Calculated properties

SCAN gives rubidium indium aluminum sulfide (Rb2InAlS4) (space group P2/m, monoclinic) (remark: doubtful: it includes the strain energy of another functional's geometry) a formation energy of -1.2 eV/atom.

LDA gives hafnium titanium boride (HfTiB4) (space group P6/mmm, hexagonal) a formation energy of -1.1 eV/atom.

SevenNet-l3i5 (machine-learned potential) gives Cd3 S3 Se1 Te1 Zn2 (space group Cm, monoclinic) a formation energy of -0.6 eV/atom.

MACE-MPA-0 (machine-learned potential) gives In2H2O2SeS (space group Pm) a formation energy of -1.0 eV/atom.